Computed values

r2SCAN+rVV10 run on Re3Se4Cl in P-1 finished: hole mass in the heaviest direction = 1.92 mₑ, holes' distance to the next band at their edge = 0.14 eV, electrons' least distance to the next band, among the states near their edge = 0.35 eV, holes' least distance to the next band, among the states near their edge = 0.03 eV, mean mass of the heavier carrier = 1.81 mₑ
r2SCAN+rVV10 run on Hg₃AsSe₄Br in P6₃mc finished: density = 7.22 g/cm³, energy above competing phases = -6 meV/atom, cohesive energy = 2.25 eV/atom
DD-r2SCANH run on BeCN2 in Pc finished: excess of the least direct gap over the band gap by DD-r2SCANH = 0.00 eV
r²SCAN run on Mg₄Li₃Ge₄ in P4̄3m finished: density = 2.78 g/cm³, energy above competing phases = 294 meV/atom, cohesive energy = 2.52 eV/atom, states at Fermi level = 0.55 per eV per atom
r2SCAN+rVV10 run on LiLaSb2 in P4/nmm finished: formation energy = -1.06 eV per atom
r2SCAN+rVV10 run on LiIO2F2 in P21 finished: formation energy = -1.54 eV per atom
r2SCAN+D4 run on ordered GaI₀.₅Cl₃.₅ in C2 finished: net magnetic moment = 0.00 μB per atom
r2SCAN+rVV10, from the Fermi surface run on Ba3MnN3 in P63/m finished: mean plasma frequency = 1.59 eV